Simulation summary

compound; space group; theory; theoretical min. direct gap [eV]
VOF2; P2; HSE; 3.78